First-principles data

tetragonal TaTiZnGa (I$\bar{4}$m2) by PET-MAD-S 1.6 (machine-learned potential) => compression modulus 130 GPa
cubic Zr$_{2}$MoPt (Fm$\bar{3}$m) by PBEsol => compression modulus 182 GPa
monoclinic MgGe$_{4}$Se$_{5}$ (C2/m) by PBEsol => compression modulus 65 GPa
tetragonal TiIrCu$_{2}$ (P4/mmm) by PET-OMat-S (machine-learned potential) => compression modulus 180 GPa
KLaSe2 (P-3m1) by PET-OMAD-S (machine-learned potential) => compression modulus 29 GPa
In2Ga3As4Sb (R3m) by PET-MAD-S 1.6 (machine-learned potential) => compression modulus 56 GPa
hexagonal NaBeBi (P6$_{3}$/mmc) by BEEF-vdW => compression modulus 29 GPa
tetragonal Ba$_{2}$ZnIn (P4/mmm) by PET-OMat-S (machine-learned potential) => compression modulus 23 GPa
Si5C3Ge2 (I-4m2) by PBEsol => compression modulus 144 GPa
tetragonal HgCd$_{2}$S$_{3}$ (I$\bar{4}$m2) by PBEsol => compression modulus 61 GPa
tetragonal HfZrZnIn (P4mm) by HSE03 => compression modulus 103 GPa
orthorhombic Zr$_{2}$PtAl$_{3}$ (Cmmm) by PET-OMat-S (machine-learned potential) => compression modulus 121 GPa
Mg2Hg3STe4 (R3m) by PBEsol => compression modulus 41 GPa
monoclinic Li$_{2}$MgHfSe$_{4}$ (P2/m) by PBEsol => compression modulus 48 GPa
monoclinic PtAl$_{6}$ (C2/m) by HSE06 => compression modulus 106 GPa
monoclinic PbTaNbO$_{6}$ (Cm) by SevenNet-l3i5 (machine-learned potential) => compression modulus 87 GPa
hexagonal Ca$_{3}$NSb (P6$_{3}$/mmc) by PBEsol => compression modulus 43 GPa
Pd6Ag2B (Fm-3m) by PET-MAD-S 1.6 (machine-learned potential) => compression modulus 141 GPa
tetragonal YAg$_{3}$P (P4mm) by PBEsol => compression modulus 99 GPa
In3BP4 (R3m) by PET-MAD-S 1.6 (machine-learned potential) => compression modulus 76 GPa
trigonal SrCa$_{2}$S$_{3}$ (P$\bar{3}$m1) by GAM => compression modulus 52 GPa
cubic TaRuCu$_{4}$ (F$\bar{4}$3m) by PBEsol => compression modulus 226 GPa
orthorhombic SnGe$_{4}$Si (Imm2) by PBEsol => compression modulus 64 GPa
orthorhombic MnAu$_{5}$ (Cmmm) by PET-OMat-S (machine-learned potential) => compression modulus 128 GPa
orthorhombic AgAl (Pmmn) by PET-OMAD-S (machine-learned potential) => compression modulus 99 GPa
tetragonal Ag$_{4}$In (I4/m) by PBEsol => compression modulus 107 GPa
cubic Ba$_{4}$As (Pm$\bar{3}$m) by PBEsol => compression modulus 17 GPa
BaGa2Te4 (Cccm) by PET-OMat-S (machine-learned potential) => compression modulus 18 GPa
PdHgF6 (R-3) by PET-OMat-S (machine-learned potential) => compression modulus 23 GPa
orthorhombic InB$_{3}$AsBi$_{3}$ (Amm2) by MACE-MPA-0 (machine-learned potential) => compression modulus 55 GPa
tetragonal Ni$_{2}$PdSn (P4/mmm) by PBEsol => compression modulus 185 GPa
monoclinic Cd$_{6}$TeS$_{5}$ (Cm) by PET-OMat-S+D3(BJ) (machine-learned potential) => compression modulus 25 GPa